First-principles data

Compound  Symmetry  Method  Result
Ru3W  Pm-3m  PBEsol+DMFT  largest lasting moment of a d shell in the paramagnet 0.115 μB; largest instantaneous moment of a d shell 1.556 μB; mass enhancement of the quasiparticles 1.178
FeIr3  R-3m  PBEsol+DMFT  largest lasting moment of a d shell in the paramagnet 1.138 μB; largest instantaneous moment of a d shell 2.166 μB; mass enhancement of the quasiparticles 1.594
Cr3N  P-6m2  PBEsol+DMFT  largest lasting moment of a d shell in the paramagnet 0.707 μB; largest instantaneous moment of a d shell 2.210 μB; mass enhancement of the quasiparticles 1.585
Al2GaMn  I4/mmm  PBEsol+DMFT  largest lasting moment of a d shell in the paramagnet 1.957 μB; largest instantaneous moment of a d shell 2.577 μB